{"formula": "gas-phase ligand exchange via proton transfer TaBr₅ + (CH₃)₃CNH₂ → Ta((CH₃)₃CNH)Br₄ + HBr", "xc": "ωB97X-D3(BJ)", "reaction entropy at 298 K and 1 bar [J/(mol K)]": -15.8, "zero-point contribution to the reaction enthalpy [kJ/mol]": -13.4}
{"formula": "gas-phase proton-transfer reaction CuCl + CH₃CH₂OH → Cu(CH₃CH₂O) + HCl", "xc": "ωB97X-D3(BJ)", "reaction entropy at 298 K and 1 bar [J/(mol K)]": -0.3, "zero-point contribution to the reaction enthalpy [kJ/mol]": -13.2}
{"formula": "gas-phase formation of GeH₂(CH₂CH₃)₂ and ZnH(C₂H₅) from GeH₃CH₂CH₃ and Zn(C₂H₅)₂ via ligand exchange", "xc": "ωB97X-D3(BJ)", "reaction entropy at 298 K and 1 bar [J/(mol K)]": -16.2, "zero-point contribution to the reaction enthalpy [kJ/mol]": 0.1}
{"formula": "gas-phase proton-transfer reaction GeH₄ + PH₃ → GeH₃PH₂ + H₂", "xc": "ωB97X-D3(BJ)", "reaction entropy at 298 K and 1 bar [J/(mol K)]": -4.4, "zero-point contribution to the reaction enthalpy [kJ/mol]": -7.8}
{"formula": "gas-phase formation of Ga(CH₃)F₂ and In(CH₃)₂F from GaF₃ and In(CH₃)₃ via ligand exchange", "xc": "ωB97X-D3(BJ)", "reaction entropy at 298 K and 1 bar [J/(mol K)]": 7.0, "zero-point contribution to the reaction enthalpy [kJ/mol]": 3.2}
{"formula": "gas-phase ligand exchange via proton transfer ReF₆ + (CH₃)₃CNH₂ → Re((CH₃)₃CNH)F₅ + HF", "xc": "ωB97X-D3(BJ)", "reaction entropy at 298 K and 1 bar [J/(mol K)]": -26.8, "zero-point contribution to the reaction enthalpy [kJ/mol]": -3.7}
{"formula": "gas-phase proton-transfer reaction Si(OCH₃)₄ + HCOOH → Si(OCH₃)₃(OCHO) + CH₃OH", "xc": "ωB97X-D3(BJ)", "reaction entropy at 298 K and 1 bar [J/(mol K)]": 5.0, "zero-point contribution to the reaction enthalpy [kJ/mol]": -1.4}
{"formula": "the gas-phase abstraction Co(Me-amd)2 + OH → Co(CH3NC(CH3)NCH2)(Me-amd) + H2O", "case": "Me-amd: N,N'-dimethylacetamidinate", "xc": "ωB97X-D3(BJ)", "remark": "spin-contaminated", "reaction entropy at 298 K and 1 bar [J/(mol K)]": 5.2, "zero-point contribution to the reaction enthalpy [kJ/mol]": 1.4}
{"formula": "the gas-phase oxidative addition Ni(CO)3 + PH3 → NiH(PH2)(CO)3", "xc": "ωB97X-D3(BJ)", "remark": "a species has a lower, rearranged form", "reaction entropy at 298 K and 1 bar [J/(mol K)]": -141.5, "zero-point contribution to the reaction enthalpy [kJ/mol]": 5.6}
{"formula": "gas-phase proton-transfer reaction GeCl₄ + CH₃CH(CH₃)OH → GeCl₃OCH(CH₃)₂ + HCl", "xc": "ωB97X-D3(BJ)", "reaction entropy at 298 K and 1 bar [J/(mol K)]": -17.6, "zero-point contribution to the reaction enthalpy [kJ/mol]": -10.4}
{"formula": "gas-phase abstraction Ti(CH3CH(CH3)O)4 + H → Ti(CH3CH(CH3)O)3(CH3C(CH3)O) + H2", "xc": "ωB97X-D3(BJ)", "reaction entropy at 298 K and 1 bar [J/(mol K)]": 26.1, "zero-point contribution to the reaction enthalpy [kJ/mol]": -9.9}
{"formula": "gas-phase proton-transfer reaction SiBr(OH)₃ + H₂O → Si(OH)₄ + HBr", "xc": "ωB97X-D3(BJ)", "reaction entropy at 298 K and 1 bar [J/(mol K)]": -15.0, "zero-point contribution to the reaction enthalpy [kJ/mol]": -4.3}